Calculated properties

formula, space group, method, result
Ta2V3W6, C2/m, r2SCAN, mean atoms-in-molecules (AIM) basin volume for Ta 16.2 Å^3; mean atoms-in-molecules (AIM) basin volume for V 11.0 Å^3; mean atoms-in-molecules (AIM) basin volume for W 17.6 Å^3
Ca2RuRhGe2, P-4m2, r2SCAN, mean atoms-in-molecules (AIM) basin volume for Ca 14.9 Å^3; mean atoms-in-molecules (AIM) basin volume for Ru 19.7 Å^3; mean atoms-in-molecules (AIM) basin volume for Rh 19.6 Å^3; mean atoms-in-molecules (AIM) basin volume for Ge 26.6 Å^3
PaPt3, P63/mmc, r2SCAN, mean atoms-in-molecules (AIM) basin volume for Pa 16.9 Å^3; mean atoms-in-molecules (AIM) basin volume for Pt 18.4 Å^3
Ac(NO3)(OH)2, P21, r²SCAN+rVV10, mean atoms-in-molecules (AIM) basin volume for Ac 21.0 Å^3; mean atoms-in-molecules (AIM) basin volume for N 5.3 Å^3; mean atoms-in-molecules (AIM) basin volume for H 2.1 Å^3; mean atoms-in-molecules (AIM) basin volume for O 14.1 Å^3
GdWN3, P21/m, r2SCAN, mean atoms-in-molecules (AIM) basin volume for Gd 16.1 Å^3; mean atoms-in-molecules (AIM) basin volume for W 11.6 Å^3; mean atoms-in-molecules (AIM) basin volume for N 17.1 Å^3
SrAgPb2Cl8, P2/m, r²SCAN+rVV10, mean atoms-in-molecules (AIM) basin volume for Ag 17.6 Å^3; mean atoms-in-molecules (AIM) basin volume for Sr 19.5 Å^3; mean atoms-in-molecules (AIM) basin volume for Pb 23.4 Å^3; mean atoms-in-molecules (AIM) basin volume for Cl 33.2 Å^3
K2LiGa3F12, R-3m, r2SCAN, mean atoms-in-molecules (AIM) basin volume for K 23.8 Å^3; mean atoms-in-molecules (AIM) basin volume for Li 2.9 Å^3; mean atoms-in-molecules (AIM) basin volume for Ga 6.4 Å^3; mean atoms-in-molecules (AIM) basin volume for F 15.1 Å^3
NbW4Cr, P4/mmm, r2SCAN, mean atoms-in-molecules (AIM) basin volume for Nb 13.7 Å^3; mean atoms-in-molecules (AIM) basin volume for W 17.0 Å^3; mean atoms-in-molecules (AIM) basin volume for Cr 11.3 Å^3
Sr3NbAs4, Pnma, r²SCAN+rVV10, mean atoms-in-molecules (AIM) basin volume for Sr 20.5 Å^3; mean atoms-in-molecules (AIM) basin volume for Nb 17.9 Å^3; mean atoms-in-molecules (AIM) basin volume for As 36.1 Å^3
Ba2CaO3, P-3m1, r2SCAN, mean atoms-in-molecules (AIM) basin volume for Ba 23.7 Å^3; mean atoms-in-molecules (AIM) basin volume for Ca 12.9 Å^3; mean atoms-in-molecules (AIM) basin volume for O 17.1 Å^3
TiRh4Zn2Ge, P4/mmm, r2SCAN, mean atoms-in-molecules (AIM) basin volume for Ti 9.0 Å^3; mean atoms-in-molecules (AIM) basin volume for Rh 16.6 Å^3; mean atoms-in-molecules (AIM) basin volume for Zn 10.6 Å^3; mean atoms-in-molecules (AIM) basin volume for Ge 12.3 Å^3
Hf2PN, P63/mmc, r2SCAN, mean atoms-in-molecules (AIM) basin volume for Hf 12.3 Å^3; mean atoms-in-molecules (AIM) basin volume for P 20.9 Å^3; mean atoms-in-molecules (AIM) basin volume for N 12.7 Å^3
KTlH2Cl4, I422, r2SCAN, mean atoms-in-molecules (AIM) basin volume for K 21.7 Å^3; mean atoms-in-molecules (AIM) basin volume for Tl 30.8 Å^3; mean atoms-in-molecules (AIM) basin volume for H 2.8 Å^3; mean atoms-in-molecules (AIM) basin volume for Cl 33.8 Å^3
CsKMnI4, P21/m, r²SCAN+U+rVV10, mean atoms-in-molecules (AIM) basin volume for Cs 41.2 Å^3; mean atoms-in-molecules (AIM) basin volume for K 23.4 Å^3; mean atoms-in-molecules (AIM) basin volume for Mn 16.0 Å^3; mean atoms-in-molecules (AIM) basin volume for I 56.4 Å^3
LaYS3, P21/m, r²SCAN+rVV10, mean atoms-in-molecules (AIM) basin volume for La 20.7 Å^3; mean atoms-in-molecules (AIM) basin volume for Y 14.6 Å^3; mean atoms-in-molecules (AIM) basin volume for S 29.8 Å^3
Rb2AcBiSe4, P2/m, r²SCAN+rVV10, mean atoms-in-molecules (AIM) basin volume for Rb 29.2 Å^3; mean atoms-in-molecules (AIM) basin volume for Bi 25.0 Å^3; mean atoms-in-molecules (AIM) basin volume for Ac 25.8 Å^3; mean atoms-in-molecules (AIM) basin volume for Se 40.3 Å^3